{"compound": "interstitial H in a-InGaZnO₄ at a reduced density of 4.75 g/cm³", "system": "EF at the CBM, referenced to ½H₂", "method": "hybrid DFT (HSE06)", "remark": "a learned potential made the glass; not checked against measurements", "sample-to-sample standard deviation of E_form at the most favourable site, charge state +1 [eV]": 0.19, "standard deviation across samples of the formation energy at the most stable site in charge state -1 (hydride only for charge -1) [eV]": 0.15}
{"compound": "O vacancy in amorphous In–Ga–Zn–O with a cation ratio In:Ga:Zn of 10:1:1", "system": "EF at the CBM, referenced to ½O₂", "method": "HISS", "remark": "a learned potential made the glass; not checked against measurements", "sample-to-sample standard deviation of E_form at the most favourable site, charge state +2 [eV]": 0.24, "sample-to-sample standard deviation of E_form at the most favourable site, charge state 0 [eV]": 0.33}
{"compound": "H_i defect in amorphous In-Ga-Zn oxide, cation ratio In:Ga:Zn = 4:2:3", "system": "EF at the CBM, referenced to ½H₂", "method": "HSE06 (relaxed in HSE06)", "remark": "a learned potential made the glass; not checked against measurements", "sample-to-sample standard deviation of E_form at the most favourable site, charge state +1 [eV]": 0.14, "standard deviation across samples of the formation energy at the most stable site in charge state -1 (hydride only for charge -1) [eV]": 0.38}
{"compound": "oxygen vacancy (V_O) in amorphous gallium zinc oxide with Ga:Zn = 1:5", "system": "EF at the CBM, referenced to ½O₂", "method": "HSE06 (relaxed in HSE06)", "remark": "a learned potential made the glass; not checked against measurements", "sample-to-sample standard deviation of E_form at the most favourable site, charge state +2 [eV]": 0.25, "sample-to-sample standard deviation of E_form at the most favourable site, charge state 0 [eV]": 0.20}
{"compound": "O vacancy in amorphous In–Ga–Zn–O with a cation ratio In:Ga:Zn of 1:3:6", "system": "EF at the CBM, referenced to ½O₂", "method": "DD-PBE0", "remark": "a learned potential made the glass; not checked against measurements", "sample-to-sample standard deviation of E_form at the most favourable site, charge state +2 [eV]": 0.24, "sample-to-sample standard deviation of E_form at the most favourable site, charge state 0 [eV]": 0.15}
{"compound": "interstitial H in amorphous In-Ga-Zn oxide (In:Ga:Zn = 1:2:1)", "system": "Fermi level at the conduction band minimum, against ½H2", "method": "hybrid DFT (HSE06)", "remark": "a learned potential made the glass; not checked against measurements", "sample-to-sample standard deviation of E_form at the most favourable site, charge state +1 [eV]": 0.19, "standard deviation across samples of the formation energy at the most stable site in charge state -1 (hydride only for charge -1) [eV]": 0.32}
{"compound": "O vacancy in amorphous In–Ga–Zn–O with a cation ratio In:Ga:Zn of 1:4:1", "system": "EF at the CBM, referenced to ½O₂", "method": "hybrid DFT (HSE06)", "remark": "a learned potential made the glass; not checked against measurements", "sample-to-sample standard deviation of E_form at the most favourable site, charge state +2 [eV]": 0.35, "sample-to-sample standard deviation of E_form at the most favourable site, charge state 0 [eV]": 0.27}
{"compound": "interstitial H in amorphous In-Ga oxide (In:Ga = 2:1)", "system": "Fermi level at the conduction band minimum, against ½H2", "method": "HSE06 (relaxed in HSE06)", "remark": "a learned potential made the glass; not checked against measurements", "sample-to-sample standard deviation of E_form at the most favourable site, charge state +1 [eV]": 0.14, "standard deviation across samples of the formation energy at the most stable site in charge state -1 (hydride only for charge -1) [eV]": 0.21}
{"compound": "oxygen vacancy (V_O) in amorphous indium gallium oxide with In:Ga = 1:1", "system": "EF at the CBM, referenced to ½O₂", "method": "hybrid DFT (HSE06)", "remark": "a learned potential made the glass; not checked against measurements", "sample-to-sample standard deviation of E_form at the most favourable site, charge state +2 [eV]": 0.20, "sample-to-sample standard deviation of E_form at the most favourable site, charge state 0 [eV]": 0.21}
{"compound": "a-In-Ga-O (In:Ga = 1:5) containing an H_i defect", "system": "EF at the CBM, referenced to ½H₂", "method": "HISS", "remark": "a learned potential made the glass; not checked against measurements", "sample-to-sample standard deviation of E_form at the most favourable site, charge state +1 [eV]": 0.22, "standard deviation across samples of the formation energy at the most stable site in charge state -1 (hydride only for charge -1) [eV]": 0.22}
{"compound": "interstitial H in amorphous In-Ga-Zn oxide (In:Ga:Zn = 1:1:4)", "system": "Fermi level at the conduction band minimum, against ½H2", "method": "hybrid DFT (HSE06)", "remark": "a learned potential made the glass; not checked against measurements", "sample-to-sample standard deviation of E_form at the most favourable site, charge state +1 [eV]": 0.14, "standard deviation across samples of the formation energy at the most stable site in charge state -1 (hydride only for charge -1) [eV]": 0.23}
{"compound": "a-Ga-Zn-O (Ga:Zn = 5:1) containing an H_i defect", "system": "EF at the CBM, referenced to ½H₂", "method": "DD-PBE0", "remark": "a learned potential made the glass; not checked against measurements", "sample-to-sample standard deviation of E_form at the most favourable site, charge state +1 [eV]": 0.28, "standard deviation across samples of the formation energy at the most stable site in charge state -1 (hydride only for charge -1) [eV]": 0.18}
{"compound": "H_i defect in amorphous In-Ga-Zn oxide, cation ratio In:Ga:Zn = 3:2:1", "system": "EF at the CBM, referenced to ½H₂", "method": "HISS", "remark": "a learned potential made the glass; not checked against measurements", "sample-to-sample standard deviation of E_form at the most favourable site, charge state +1 [eV]": 0.17, "standard deviation across samples of the formation energy at the most stable site in charge state -1 (hydride only for charge -1) [eV]": 0.19}
{"compound": "a-Ga-Zn-O (Ga:Zn = 1:1) containing an H_i defect", "system": "EF at the CBM, referenced to ½H₂", "method": "DFT (r2SCAN)", "remark": "a learned potential made the glass; not checked against measurements", "sample-to-sample standard deviation of E_form at the most favourable site, charge state +1 [eV]": 0.06, "standard deviation across samples of the formation energy at the most stable site in charge state -1 (hydride only for charge -1) [eV]": 0.28}